Calculated properties

Within r2SCAN meta-GGA, ScHfN2 [R-3m] is found to have a density of 9.10 g/cm³, an energy above competing phases of -3 meV/atom, a cohesive energy of 7.10 eV/atom and a states at Fermi level of 0.22 per eV per atom.
Within optB86b-vdW, Bi2O3 [Cm] is found to have a density of 8.48 g/cm³ and an energy above competing phases of 133 meV/atom. As measured, Bi2O3 (α, P21/c) has a density of 9.4 g/cm³ (X-ray density).
MgMnRhSn [I-4m2] was studied in r2SCAN meta-GGA, where its density equals 7.53 g/cm³, its cohesive energy equals 3.77 eV/atom and its states at Fermi level equals 0.241 per eV per atom.
Li2TeO4 [Imma] was studied in GGA-PBE, where its density equals 4.29 g/cm³, its energy above competing phases equals 44 meV/atom and its cohesive energy equals 4.07 eV/atom. Experimentally, Li2TeO4 (tetragonal, distorted inverse spinel, P4122) has a density of 4.48 g/cm³ (measured density).
Within r2SCAN+rVV10, NaPdCrF6 [R3] is found to have a density of 4.13 g/cm³, an energy above competing phases of 53 meV/atom and a cohesive energy of 4.14 eV/atom.
SrAgSF [P4bm] was studied in r2SCAN+rVV10, where its density equals 5.50 g/cm³ and its cohesive energy equals 4.57 eV/atom.
Within GGA-PBE, Cs2BeSiS4 [F222] is found to have a density of 2.97 g/cm³, an energy above competing phases of -20 meV/atom and a cohesive energy of 3.91 eV/atom.
Within r2SCAN meta-GGA, MgPtF6 [R-3] is found to have a density of 5.65 g/cm³, an energy above competing phases of -85 meV/atom and a cohesive energy of 4.01 eV/atom.
Within r2SCAN meta-GGA, pyrite-type MgTe2 is found to have a density of 5.22 g/cm³, an energy above competing phases of -6 meV/atom and a cohesive energy of 2.80 eV/atom.
SrTa2O6 [Pbam] was studied in r2SCAN meta-GGA, where its density equals 7.54 g/cm³, its energy above competing phases equals 25 meV/atom and its cohesive energy equals 7.13 eV/atom.
Na6PS5I [F-43m] was studied in r2SCAN+rVV10, where its density equals 2.07 g/cm³, its energy above competing phases equals 92 meV/atom and its cohesive energy equals 3.17 eV/atom.
Within r2SCAN meta-GGA, NaCoS2 [I4/mcm] is found to have a density of 3.25 g/cm³, an energy above competing phases of 193 meV/atom, a cohesive energy of 3.57 eV/atom and a states at Fermi level of 0.28 per eV per atom.
Rb2SrPtO4 [P2/c] was studied in r2SCAN meta-GGA, where its density equals 6.58 g/cm³ and its cohesive energy equals 4.10 eV/atom.
Within HSE06 hybrid DFT, Li7Mg3Si2 [P-3m1] is found to have a density of 1.44 g/cm³ and an energy above competing phases of 82 meV/atom.
Cs2Sr2BiAs [P4mm] was studied in r2SCAN+rVV10, where its density equals 4.49 g/cm³, its energy above competing phases equals 19 meV/atom and its cohesive energy equals 2.79 eV/atom.
Nb5BC4 [Cmcm] was studied in r2SCAN meta-GGA, where its density equals 7.66 g/cm³, its energy above competing phases equals 15 meV/atom, its cohesive energy equals 7.57 eV/atom and its states at Fermi level equals 0.26 per eV per atom.